Calculated properties

At the r²SCAN level, Co$_3$Ru [P$\bar{6}$m2, no. 187] (remark: without LO-TO splitting) shows a highest optical phonon frequency at Γ of 252 cm⁻¹. According to r2SCAN with HSE06 band edges, the W$_\text{Ta}$ defect in ferroelectric lithium metatantalate [R3c, no. 161] has an E$_{ZPL}$ (hole capture, initial charge 0) of 4.30 eV, a lattice relaxation energy for hole capture by the 0 charge state of 0.99 eV, a mean phonon energy E$_{ph}$ for capture of a hole by the 0 charge state of 89 meV, a PL peak position for radiative hole capture by the 0 charge state of 3.31 eV and an emission FWHM at 300 K for hole capture in charge state 0 of 0.72 eV. According to r²SCAN, MnAuAl$_2$ [P4/mmm, no. 123] has a magnitude of C$_Q$(Au) of 47.5 MHz and a maximum gold nuclear quadrupole resonance (NQR) frequency of 23.8 MHz. According to r2SCAN+rVV10, GeNbSe4 [P21] has a hull distance of 54 meV/atom, a cohesive energy per atom of 4.21 eV atom⁻¹ and a theoretical density of 5.72 g cm⁻³. At the r2SCAN with HSE06 band edges level, the Al$_\text{Sn}$ defect in SnTe$_3$O$_8$ [Ia$\bar{3}$, no. 206] (at the defect's most favorable μ limit) (remark: further charges may be stable) shows a defect formation energy E^f for a mid-gap Fermi level of 0.57 eV. According to r²SCAN, YAu$_6$Si$_2$ [P4/mmm, no. 123] has a silicon electric field gradient (V$_{zz}$) of 0.34 ×10²¹ V/m². At the r²SCAN level, La2IrPt3Ga4 [P-4m2] shows a magnitude of C$_Q$(Ir) of 124 MHz and a maximum iridium nuclear quadrupole resonance (NQR) frequency of 62.0 MHz. At the r²SCAN level, CeIrSb [Pnma, no. 62] shows an iridium electric field gradient (V$_{zz}$) of 12.4 ×10²¹ V/m², an EFG asymmetry parameter η at the Ir site of 0.53, a magnitude of C$_Q$(Ir) of 245 MHz, a maximum iridium nuclear quadrupole resonance (NQR) frequency of 128 MHz and an EFG asymmetry parameter η at the Sb site of 0.05. At the r²SCAN level, Co5Ni6Pt [Cmmm] shows a platinum electric field gradient (V$_{zz}$) of 2.95 ×10²¹ V/m² and an EFG asymmetry parameter η at the Pt site of 0.42. At the r2SCAN with HSE06 band edges level, the Ta$_\text{i}$ defect in monoclinic lanthanum orthotantalate [P2$_1$/c, no. 14] (at the defect's most favorable μ limit) (remark: further charges may be stable) shows an energy of formation for net charge +1 with the electron chemical potential at the VBM of 0.13 eV. According to r2SCAN + SOC, Sr$_2$BiRuO$_6$ [P2$_1$/c, no. 14] has a m$_{orb}$(Ru) for M ∥ [1 0 0.96] of -0.016 Bohr magnetons and a Ru orbital moment for magnetization along the b axis of -0.014 Bohr magnetons. According to r2SCAN + SOC, Mn$_2$Ni$_5$Ga [I4/mmm, no. 139] has a magnetic anisotropy constant K of -0.41 MJ/m³ and a magnetocrystalline anisotropy (MCA) of -0.078 meV per magnetic atom. At the r²SCAN level, AgCuHgSnS4 [I-4] shows a mercury electric field gradient (V$_{zz}$) of 8.18 ×10²¹ V/m², an EFG asymmetry parameter η at the Hg site of 0.00, a magnitude of C$_Q$(Hg) of 76.5 MHz and a maximum mercury nuclear quadrupole resonance (NQR) frequency of 38.3 MHz. According to r2SCAN with HSE06 band edges, the Al$_\text{Ta}$ defect in AlTaO$_4$ (aluminum orthotantalate) [I4$_1$md, no. 109] (at the defect's most favorable μ limit) (remark: further charges may be stable) has a defect formation energy E^f for a mid-gap Fermi level of 0.89 eV. According to HSE06, a disordered solid solution of Sb$_{0.2}$As$_{1.8}$Te$_3$ [R$\bar{3}$m, no. 166] has an E$_c$(k ≈ (0.13, 0.13, 0)) − E$_{VBM}$ of 0.76 eV, an energy gap to the conduction band edge at the Γ point of 0.78 eV, a band gap to the lowest conduction band at (0.5, 0, 0.5) on the Brillouin zone boundary of 0.83 eV, a band gap to the lowest conduction band at (0, 0.5, 1) on the Brillouin zone boundary of 0.88 eV and an E$_c$(k ≈ (0.07, 0.07, 0)) − E$_{VBM}$ of 0.91 eV. According to r²SCAN, CeMgPd [P$\bar{6}$2m, no. 189] has a σ$_{abs}$/V for a small spherical nanoparticle in water at λ = 400–700 nm of 24 μm²/μm³ and a σ$_{abs}$/V for a small spherical nanoparticle in water at λ = 700–1350 nm of 5.7 μm²/μm³.